Calculated properties

crystal, space group, system, theory, remark, result
PbSnS2, "R-3m, no. 166", -, PET-OMat-S (machine-learned potential), -, Hill shear modulus 26.52 GPa; VRH Young's modulus 68.42 GPa; C11 87.76 GPa; C12 30.30 GPa; C13 44.27 GPa; C33 74.80 GPa
ordered Zr0.5Ti0.5Ge, "Pmmn, no. 59", -, SCAN, doubtful: it includes the strain energy of another functional's geometry, formation energy from the elements -0.61 eV/atom
Pb3Se2Te, "Immm, no. 71", -, DFT-PBE, -, cell length a 4.473 Å; length of lattice vector b 6.359 Å; cell parameter along the c axis 13.44 Å; ρ 7.882 g/cm^3; mean nearest-neighbour (NN) spacing 3.118 Å; shortest Pb nearest-neighbour distance 3.097 Å
AgO4I, "I-42m, no. 121", "under biaxial strain of +1% in the (001) plane, other dimensions fixed", PBE+D3(BJ), -, E_strain 0.600 meV atom⁻¹; avg. in-plane stress (+ = tension) 0.917 GPa